DFT results

Task: estimate the r2SCAN result for Ca₂Sc₂O₅ (space group Pnma).
Answer: average volume per atom 13.6 Å³ per atom

Q: What does r2SCAN+rVV10 give for Ag₂MgSnSe₄ (space group I4̄2m)?
A: The average volume per atom is 27.0 Å³ per atom.